Simulation summary

VCoSi(0 1 0) surface in Pnma, 7.1 Å thick layer by DFT-PBE -> work function 4.69 eV